Calculated properties

crystal & symmetry & system & functional & remark & relative energy vs. Cm ordering [meV per atom] \\
\hline
GST225 & P1 & P1 order with 56% unlike pairs & PET-OMAD-S (machine-learned potential) & - & -1.923 \\
MgCd$_{2}$HgS$_{4}$ & P1 & P1 order with 67% unlike pairs & PBE+D3(BJ) & doubtful: it includes the strain energy of another functional's geometry & -1.088 \\